First-principles data

Sr2FeRhO6 [P4/mmm] | r²SCAN | magnetic moment per atom: 0.57 μB per atom